formula	case	functional	remark	result
amorphous GaZnO_x (Ga/Zn = 2/1)	Ga atom (neighbours O at 1.89, 1.90, 2.08 and 2.12 Å; H at 1.63 Å; nearest metal Ga at 2.96 Å; 1.63 Å from the defect) at an O vacancy holding one H (charge -1; as H on metal; the missing O was bonded to 2 Ga and 1 Zn; nearest metals Ga at 1.6 Å, Zn at 1.8 Å, Ga at 3.1 Å, Zn at 3.4 Å and Ga at 3.5 Å)	r²SCAN	such values missed their lab check; a learned potential made the glass; metals trap two of the electrons	quadrupole coupling C_Q of ⁷¹Ga -23.4 MHz; field-gradient asymmetry η 0.39
amorphous InGaO_x (In/Ga = 1/5)	Ga atom (bonded to 4 O; 2.41 Å from the defect) at an O vacancy holding one H (charge -1; as H on metal; the missing O was bonded to 3 Ga; nearest metals Ga at 1.4 Å, Ga at 1.9 Å, Ga at 2.0 Å, Ga at 3.2 Å and Ga at 3.5 Å)	LAK on r2SCAN geometries	such values missed their lab check; a learned potential made the glass; metals trap two of the electrons, and in HSE06 such forms are almost never as stable as charge +1; the sign means little, as η is near 1	quadrupole coupling C_Q of ⁷¹Ga -12.9 MHz
amorphous-phase Ga2O3	Ga atom (bonded to 5 O at 1.84 to 2.23 Å), quenched structure 8, no defects	LAK on r2SCAN geometries	such values missed their lab check; a learned potential made the glass	quadrupole coupling C_Q of ⁷¹Ga 16.2 MHz
amorphous In-Ga oxide (In:Ga = 1:1)	Ga atom (bonded to 5 O at 1.89 to 2.15 Å), defect-free, quenched sample 8	r2SCAN with semicore states	such values missed their lab check; a learned potential made the glass; the sign means little, as η is near 1	quadrupole coupling C_Q of ⁷¹Ga 16.9 MHz
a-InGaZnO (In:Ga:Zn = 1:2:1)	Ga atom (bonded to 5 O at 1.89 to 2.11 Å), quenched structure 8, no defects	LAK on r2SCAN geometries	such values missed their lab check; a learned potential made the glass	quadrupole coupling C_Q of ⁷¹Ga -19.2 MHz
amorphous GaZnO_x (Ga/Zn = 5/1)	Ga atom (bonded to 4 O; 3.00 Å from the defect) at interstitial H (charge -1; as H on metal; nearest metals Ga at 1.6 Å, Ga at 2.3 Å, Ga at 2.6 Å, Ga at 3.0 Å and Ga at 3.2 Å)	HSE06 on r2SCAN geometries	such values missed their lab check; a learned potential made the glass; usually not the lowest form at this charge	quadrupole coupling C_Q of ⁷¹Ga 17.1 MHz
amorphous GaZnO_x (Ga/Zn = 1/1)	Ga atom (neighbours O at 1.80, 1.87 and 1.94 Å; H at 1.61 Å; nearest metal Ga at 3.19 Å; 1.61 Å from the defect) at an O vacancy holding two H (charge +2; as one H on metal and a hydroxyl; the missing O was bonded to 2 Ga and 1 Zn; nearest metals Ga at 1.8 Å, Zn at 2.2 Å, Ga at 2.9 Å, Zn at 3.1 Å and Ga at 3.2 Å)	HSE06 on r2SCAN geometries	such values missed their lab check; a learned potential made the glass	quadrupole coupling C_Q of ⁷¹Ga 16.1 MHz; field-gradient asymmetry η 0.81
non-crystalline InGaZnO4 formed by cooling at 3 kelvin per picosecond	Ga atom (bonded to 4 O; 3.69 Å from the defect) at an O vacancy holding one H (charge -1; as H on metal; the missing O was bonded to 1 In, 1 Ga and 1 Zn; nearest metals Zn at 1.7 Å, In at 2.0 Å, Ga at 2.6 Å, Ga at 3.4 Å and Ga at 3.6 Å)	HSE06 on r2SCAN geometries	such values missed their lab check; a learned potential made the glass; metals trap two of the electrons, and in HSE06 such forms are almost never as stable as charge +1	quadrupole coupling C_Q of ⁷¹Ga 15.1 MHz
amorphous InGaO_x (In/Ga = 1/2)	Ga atom (bonded to 4 O; 3.53 Å from the defect) at interstitial H (charge +1; as a hydroxyl; nearest metals Ga at 2.3 Å, Ga at 2.4 Å, In at 2.8 Å, Ga at 3.0 Å and Ga at 3.0 Å)	r²SCAN	such values missed their lab check; a learned potential made the glass; the sign means little, as η is near 1	quadrupole coupling C_Q of ⁷¹Ga 28.3 MHz; field-gradient asymmetry η 0.90
amorphous In-Ga-Zn oxide (In:Ga:Zn = 2:3:1)	Ga atom (bonded to 4 O; 3.50 Å from the defect) at an O vacancy with one H 2.1 Å away (charge -1; as H on metal; the missing O was bonded to 1 In and 2 Ga; the metals nearest to the vacant site are Ga at 1.6 Å, Ga at 1.6 Å, In at 2.3 Å, Ga at 3.5 Å and Ga at 3.8 Å)	r²SCAN	such values missed their lab check; a learned potential made the glass; metals trap two of the electrons, and in HSE06 such forms are almost never as stable as charge +1	quadrupole coupling C_Q of ⁷¹Ga 10.2 MHz; field-gradient asymmetry η 0.48
amorphous InGaO_x (In/Ga = 2/1)	Ga atom (bonded to 5 O at 1.85 to 2.26 Å), quenched structure 5, no defects	LAK on r2SCAN geometries	such values missed their lab check; a learned potential made the glass	quadrupole coupling C_Q of ⁷¹Ga 14.9 MHz
a-InGaZnO (In:Ga:Zn = 1:4:1)	Ga atom (bonded to 5 O; 3.75 Å from the defect) at an O vacancy (charge 0; the missing O was bonded to 2 Ga and 1 Zn; nearest metals Zn at 1.3 Å, Ga at 1.5 Å, Ga at 2.9 Å, Ga at 3.2 Å and Ga at 3.3 Å)	HSE06 on r2SCAN geometries	such values missed their lab check; a learned potential made the glass	quadrupole coupling C_Q of ⁷¹Ga 11.5 MHz
amorphous GaZnO_x (Ga/Zn = 1/2)	Ga atom (with a share of the trapped electrons; neighbours O at 1.88, 1.88 and 1.96 Å; nearest metal Zn at 2.37 Å; 1.71 Å from the defect) at an O vacancy (charge 0; the missing O was bonded to 1 Ga and 3 Zn; nearest metals Zn at 1.4 Å, Ga at 1.7 Å, Zn at 2.5 Å, Zn at 2.7 Å and Zn at 2.8 Å)	LAK on r2SCAN geometries	such values missed their lab check; a learned potential made the glass; the sign means little, as η is near 1	quadrupole coupling C_Q of ⁷¹Ga -19.7 MHz; field-gradient asymmetry η 0.91